First-principles data

r2SCAN+rVV10 gives the band of the bend of OH bonded to two Zn (mixed with the bend of OH bonded to Ga and In; the lower in wavenumber of 2 such; one mode per cell) at the reacting site before the step O-H* + O-SiH2(NEt2)* → (O)2SiH2* + HNEt2 (earlier: SiH2(NEt2)2 binds at O-H and loses NEt2 as HNEt2) on a-InGaZnO<sub>4</sub> (6.9 OH/nm²) (slab model with a cell area of 1.2 nm²) (remark: one small patch, and a learned potential made the glass) a share of the named motion in the band of 59 %.
r2SCAN+rVV10 gives the band of the bend of CH bonded to two C and Ru (mixed with the C-C stretch of CH bonded to two C and Ru; the 4th highest in wavenumber of 6 such; one mode per cell) at the reacting site before the step C5H5* → C5H4* + H* (earlier: Cp is adsorbed alone) on bare Ru(0001) (1.0 nm² cell) a share of the named motion in the band of 44 %.
r2SCAN+rVV10 gives the band of the antisymmetric Hf-O stretch of O bonded to three Hf and Mo (mixed with the Hf-O stretch of O bonded to Hf and Mo; Mo-O stretch of O bonded to three Hf and Mo; one mode per cell) at the reacting site before the step O-MoO2Cl* + H2O → O-MoO2(OH)* + HCl (earlier: MoO2Cl2 binds at O-H and loses Cl as HCl) on hydroxylated m-HfO<sub>2</sub>(-111) with 2.3 terminal and 2.3 bridging OH groups per nm² (slab model with a cell area of 1.3 nm²) (remark: less sure, as it couples to atoms that were held) a share of the named motion in the band of 45 %.
r2SCAN+rVV10 predicts that the band of the torsion of OH bonded to Si (one mode per cell) at the reacting site after the step Hf-O-H* + HfCl4 → Hf-O-HfCl3* + HCl (earlier: HfCl4 binds at O-H and loses Cl as HCl, then H2O replaces the grafted group's Cl with OH, releasing HCl (three times)) on alpha-cristobalite SiO<sub>2</sub> (101) surface carrying 4.9 × 10¹⁴ single silanols/cm² (slab model with a cell area of 1.6 nm²) (remark: the product may have lower forms; less sure, as it couples to atoms that were held) has a share of the named motion in the band of 49 %.